{"formula": "Lu-substituted GaN in the layered hexagonal phase, kept flat, with Lu at 16.7% cation-site occupancy", "case": "film constrained in plane to the (0001) net of the wurtzite phase, equibiaxial strain -2%, alloy modeled by one Ga40Lu8N48 SQS", "xc": "r²SCAN+rVV10", "remark": "not checked against measurements", "total energy difference with respect to the wurtzite-phase film [meV per formula unit]": 554.2}
{"formula": "La-substituted AlN in the layered hexagonal phase, kept flat, with La at 16.7% cation-site occupancy", "case": "film constrained in plane to the (0001) net of the wurtzite phase, equibiaxial strain +2%, alloy modeled by one Al40La8N48 SQS", "xc": "PBEsol", "remark": "not checked against measurements", "total energy difference with respect to the wurtzite-phase film [meV per formula unit]": 316.3}
{"formula": "Y-substituted AlN in the layered hexagonal phase, kept flat, with Y at 16.7% cation-site occupancy", "case": "film constrained in plane to the (0001) net of the wurtzite phase, equibiaxial strain +3%, alloy modeled by one Al40Y8N48 SQS", "xc": "LDA", "remark": "not checked against measurements", "total energy difference with respect to the wurtzite-phase film [meV per formula unit]": 183.6}
{"formula": "layered hexagonal (held flat) Al0.75Sc0.25N with Ga on 8.33% of the cation sites", "case": "clamped to the wurtzite phase's (0001) plane at 0% biaxial strain, one quasi-random Al32Sc12Ga4N48 cell", "xc": "r²SCAN+rVV10", "remark": "not checked against measurements", "total energy difference with respect to the wurtzite-phase film [meV per formula unit]": 307.5}
{"formula": "layered h-ZnO (constrained to planar sheets)", "case": "wz (0001) in-plane lattice, ε∥ = +2%", "xc": "PBEsol", "remark": "not checked against measurements", "total energy difference with respect to the wurtzite-phase film [meV per formula unit]": 155.8}
{"formula": "Sc-substituted GaN in the layered hexagonal phase, kept flat, with Sc at 16.7% cation-site occupancy", "case": "film constrained in plane to the (0001) net of the wurtzite phase, equibiaxial strain -2%, alloy modeled by one Ga40Sc8N48 SQS", "xc": "PBEsol", "remark": "not checked against measurements", "total energy difference with respect to the wurtzite-phase film [meV per formula unit]": 537.2}
{"formula": "Mg-substituted ZnO in the layered hexagonal phase, kept flat, with Mg at 66.7% cation-site occupancy", "case": "film constrained in plane to the (0001) net of the wurtzite phase, equibiaxial strain -1%, alloy modeled by one Mg32Zn16O48 SQS", "xc": "LDA", "remark": "not checked against measurements", "total energy difference with respect to the wurtzite-phase film [meV per formula unit]": 199.6}